{"formula": "H atom transfer from adsorbed CHCC to the Al-terminated Al3Ta(110) surface, leaving CCC*", "xc": "harmonic transition-state theory on RPBE//rev-vdW-DF2", "log10(kf/s⁻¹) at 200 °C": -5.6, "log10(kf/s⁻¹) at 300 °C": -2.2, "log10(kf/s⁻¹) at 400 °C": 0.1, "log10 of the reverse rate coefficient in s⁻¹ per surface site at 300 °C, for unit coverages of the reacting species": 1.8}
{"formula": "the reaction RuO3* → RuO2* + O* on Ru(0001)", "xc": "harmonic transition-state theory on rev-vdW-DF2", "remark": "this method missed its lab check on barriers; the saddle has no imaginary mode on a rigid slab", "log10(kf/s⁻¹) at 200 °C": 9.2, "log10(kf/s⁻¹) at 300 °C": 9.8, "log10(kf/s⁻¹) at 400 °C": 10.3, "log10 of the reverse rate coefficient in s⁻¹ per surface site at 300 °C, for unit coverages of the reacting species": 3.5, "reactive sticking coefficient at 300 °C (log10)": 0.0}
{"formula": "SiHF2(a) → SiF2(a) + H(a) on the Mo(111) facet", "xc": "harmonic transition-state theory on RPBE//rev-vdW-DF2", "log10(kf/s⁻¹) at 200 °C": 10.5, "log10(kf/s⁻¹) at 300 °C": 11.0, "log10(kf/s⁻¹) at 400 °C": 11.4, "log10 of the reverse rate coefficient in s⁻¹ per surface site at 300 °C, for unit coverages of the reacting species": 9.2}
{"formula": "reaction Sc(acac)3* → Sc(acac)2* + acac* on Al/Sc-terminated Al3Sc(111)", "case": "acac: acetylacetonate", "xc": "harmonic transition-state theory on rev-vdW-DF2", "remark": "this method missed its lab check on barriers; DFT didn't follow the whole path", "log10(kf/s⁻¹) at 200 °C": 7.2, "log10(kf/s⁻¹) at 300 °C": 8.2, "log10(kf/s⁻¹) at 400 °C": 8.9, "log10 of the reverse rate coefficient in s⁻¹ per surface site at 300 °C, for unit coverages of the reacting species": 8.0, "reactive sticking coefficient at 300 °C (log10)": 0.0}
{"formula": "surface reaction NiI2* → NiI* + I* on the Ni-terminated δ-Ni2Si(100) surface (axes b < a < c)", "xc": "harmonic transition-state theory on r²SCAN+rVV10//rev-vdW-DF2", "remark": "the same calculation in rev-vdW-DF2 missed its lab check on barriers; no saddle, as the path falls straight to the products", "log10(kf/s⁻¹) at 200 °C": 13.0, "log10(kf/s⁻¹) at 300 °C": 13.1, "log10(kf/s⁻¹) at 400 °C": 13.1, "log10 of the reverse rate coefficient in s⁻¹ per surface site at 300 °C, for unit coverages of the reacting species": 10.1}
{"formula": "the reaction CHCC* → CH* + C2* on Al/Rh-terminated RhAl(110)", "xc": "harmonic transition-state theory on optB88-vdW//rev-vdW-DF2", "remark": "the same calculation in rev-vdW-DF2 missed its lab check on barriers", "log10(kf/s⁻¹) at 200 °C": -1.8, "log10(kf/s⁻¹) at 300 °C": 0.8, "log10(kf/s⁻¹) at 400 °C": 2.6, "log10 of the reverse rate coefficient in s⁻¹ per surface site at 300 °C, for unit coverages of the reacting species": 2.3}
{"formula": "the reaction H2* + F* → HF* + H* on Si-terminated Mo3Si(110)", "xc": "harmonic transition-state theory on r²SCAN+rVV10//rev-vdW-DF2", "remark": "the same calculation in rev-vdW-DF2 missed its lab check on barriers", "lg(kf/s⁻¹) at 200 °C, site-normalised, unit coverages": -0.3, "lg(kf/s⁻¹) at 300 °C, site-normalised, unit coverages": 1.9, "lg(kf/s⁻¹) at 400 °C, site-normalised, unit coverages": 3.5, "log10 of the reverse rate coefficient in s⁻¹ per surface site at 300 °C, for unit coverages of the reacting species": 12.0}
{"formula": "reaction Ir(chd)* → Ir* + chd* on Ir(211)", "case": "chd: 1,3-cyclohexadiene", "xc": "harmonic transition-state theory on r²SCAN+rVV10//rev-vdW-DF2", "remark": "the same calculation in rev-vdW-DF2 missed its lab check on barriers; the barrier may be far too high, as the path may not begin at the reactant's lowest pose; DFT didn't follow the whole path", "log10(kf/s⁻¹) at 200 °C": 3.0, "log10(kf/s⁻¹) at 300 °C": 4.9, "log10(kf/s⁻¹) at 400 °C": 6.2, "log10 of the reverse rate coefficient in s⁻¹ per surface site at 300 °C, for unit coverages of the reacting species": 3.8}